{"compound": "pair of neutral Te atoms in vacuum", "system": "for the lowest-energy unrestricted determinant found", "method": "scalar-relativistic r²SCAN", "N↑ − N↓ at 0.35 Å separation": 2, "N↑ − N↓ at 0.4 Å separation": 2, "N↑ − N↓ at 0.45 Å separation": 2, "N↑ − N↓ at 0.5 Å separation": 2, "N↑ − N↓ at 0.6 Å separation": 2, "N↑ − N↓ at 0.7 Å separation": 4}
{"compound": "single gas-phase pair of neutral Co and Nb atoms", "system": "for the lowest-energy unrestricted determinant found", "method": "scalar-relativistic r²SCAN", "N↑ − N↓ at 1.5 Å separation": 2, "N↑ − N↓ at 1.6 Å separation": 2, "N↑ − N↓ at 1.8 Å separation": 2}